With B3LYP-D4/C-PCM with 12 explicit outer waters, we obtain for [Ru(C6H4O2)(H2O)4]⁺ in aqueous solution (octahedral, doublet, ligand bound by 2 phenolic O; ligand, in any protonation state: catecholate) a mean bond length from Ru to the ligand's phenolic O of 2.002 Å, a mean bond length ⟨Ru–Ow⟩ of 2.103 Å, a number of H-bonds donated by the solute to the outer waters of 8 and a number of hydrogen bonds accepted from outer-sphere water molecules of 5.
Calculations on aqueous [Ru(C6H5O2)(H2O)4]²⁺ (octahedral, doublet, ligand bound by 1 phenolic O and 1 phenolic OH, protonated at coordinated phenolic O; ligand, in any protonation state: catecholate) with B3LYP-D4/C-PCM with 12 explicit outer waters yield a mean bond length from Ru to the ligand's phenolic O of 1.966 Å, a mean bond length from Ru to the ligand's phenolic OH of 2.071 Å, a mean bond length ⟨Ru–Ow⟩ of 2.072 Å, a number of H-bonds donated by the solute to the outer waters of 9 and a number of hydrogen bonds accepted from outer-sphere water molecules of 2.